Computed values

According to r2SCAN+rVV10, the reaction O-H* + O-SiH3* → (O)2SiH2* + H2 (later ligand exchange; following O-H* + SiH3(NiPr2) → O-SiH3* + HNiPr2; the grafted Si is bonded to one O of the surface) on 2×1-reconstructed silicon (100) surface with each dimer capped by one OH and one H, every OH at the same end along the row (simulation box cross-sectional area: 1.18 nm2) (remark: its k-points omit Γ, so the gap may be too wide) has an ε$_{HOMO}$ of the starting slab relative to the vacuum level of -4.99 eV and a slab ε$_{LUMO}$ referenced to the vacuum level (before reaction) of -3.45 eV.
According to TASK on r2SCAN geometries, P63mc AlN containing 1.3×10²¹ cm⁻³ of Y_Al substitutional defects (2.78% of Al sites) (periodically repeated neutral dopants, lattice constants fixed at the undoped r2SCAN values, no SOC) (remark: not checked against measurements) has a mean energy of the Y d level in the conduction band relative to the VBM of 6.72 eV, an energy above the valence band edge of the bottom of the conduction-band Y d level of 6.30 eV, a highest energy of the Y d manifold in the CB relative to the VB edge of 7.37 eV, a fractional occupation of the Y d level in the conduction band of 0.0 % and a percentage yttrium character of the resonant Y d level in the conduction band of 49 %.
According to DD-PBE0 on HSE06 geometries, a defect pair of a carbon dopant on a nitrogen site and a silicon antisite on the nitrogen site in beta-Si$_{3}$N$_{4}$ (charge -1, spin 1/2, on the N site with 3 Si at a mean 1.73 Å and the N site with 3 Si at a mean 1.73 Å, about C1 symmetry, nucleus: Si with 4 N at 1.69 to 1.73 Å, 2.99 Å from the atom with the most spin) (remark: this charge is never the stable one) has a local spin population from Voronoi analysis of 0.012 electrons.
According to rev-vdW-DF2, Ta(CH$_{3}$)$_{2}$(NH$_{2}$)Cl$_{2}$(ads) → Ta(CH$_{3}$)$_{2}$Cl$_{2}$(ads) + NH$_{2}$(ads) on ε-TaN(10$\bar{1}$1) (N termination) (remark: this method missed its lab check; a bond is so stretched that an adsorbate may be little more than its pieces) has an energy barrier for the surface reaction from the adsorbed initial state of 0.31 eV.
At the r2SCAN+rVV10//rev-vdW-DF2 level, the reaction Ni(acac)2(g) + 4/3 Al(CH3)3(g) → Ni(s) + 4/3 Al(acac)(CH3)2(g) + 2/3 CH3C(CH2)OH(g) + 7/6 C2H4(g) + 1/3 CO2(g) (acac: acetylacetonate) (remark: this method missed its lab check, putting depositions too far uphill) shows an electronic contribution to the reaction energy of -1.85 eV, a Gibbs reaction energy at 200 °C, all gases at 1 bar each of -2.61 eV, a Gibbs reaction energy at 300 °C, all gases at 1 bar each of -2.77 eV and a Gibbs reaction energy at 400 °C, all gases at 1 bar each of -2.92 eV.
According to rev-vdW-DF2, the band of the O-H stretch of hydrogen-bonded OH bonded to Si (the lower in wavenumber of 2 such; 2 modes per cell) at the reacting site after the step Ge-O-H* + HfCl4 → Ge-O-HfCl3* + HCl (earlier: GeCl4 binds at O-H and loses Cl as HCl, then H2O replaces the grafted group's Cl with OH, releasing HCl (three times)) on (101) surface of α-cristobalite SiO$_{2}$ with 4.9 Q³ silanols/nm² (computational cell 1.6 nm² in area) (remark: such values missed their lab check in r2SCAN+rVV10; the product may have lower forms) has a harmonic freq. (intensity-weighted avg.) of 3327 cm-1.
According to HSE06, Sr on In's site in zinc-blende InSb (space group F-43m) has a d$_{NN}$(Sr–Sb) at q = 0 of 3.10 Å, a displacement of Sr from the lattice site in charge state 0 of 1.20 Å, a d$_{NN}$(Sr–Sb) at q = -1 of 3.07 Å and a displacement of Sr from the lattice site in charge state -1 of 2.23 Å.
At the ωB97X-D3(BJ) level, the insertion reaction InF$_{3}$ + SiF$_{2}$ → In(SiF$_{3}$)F$_{2}$ in the gas phase shows a reaction entropy ΔS$_{r}$ (298 K, 1 bar) of -158.1 J/(mol K) and a zero-point vibrational energy contribution to the heat of reaction of 9.4 kJ mol⁻¹.